Simulation summary

- β-brass (ZnCu) (Pm$\bar{3}$m, #221), (110) surface, film 10.5 angstroms in thickness: LDA work function 5.01 eV
- Ni$_2$GaBi intermetallic (Pmn2$_1$, #31), (100) surface, film 8.1 angstroms in thickness: LDA density of states within about 0.2 eV of the Fermi level 0.688 states/eV per atom
- ordered Mg$_{0.75}$Zn$_{0.25}$O (R$\bar{3}$m, #166): PBE volume 9.8 Å³/atom
- BaSi$_2$ (barium silicide) (P6/mmm, #191), (11$\bar{2}$0) surface, film 12.3 angstroms in thickness: PBE+D3(BJ) (remark: doubtful: it includes the strain energy of another functional's geometry) surface energy 0.54 J/m2
- CrGeTe2 (Pnnm), (001) surface, 6.1 Å film: LDA density of states within about 0.2 eV of the Fermi level 0.511 states/eV per atom, spin polarisation near the Fermi level 51.19 %, largest spin moment on one atom 3.918 μB
- SnZrZn$_4$SiGeN$_8$ (P1, #1): r²SCAN mean electron effective mass 0.27 m_e
- AsFeO$_3$ (R3m, #160), $\mathrm{Ti_{As}}$ defect, substituted fraction x = 1/6: PBE mean distance from the doped site to its 3 nearest neighbours 1.854 Å, change in volume per atom 5.874 %
- PbLi$_2$Sn intermetallic (Fm$\bar{3}$m, #225), (110) surface, film 7.4 angstroms in thickness: PBE surface energy 0.47 J/m2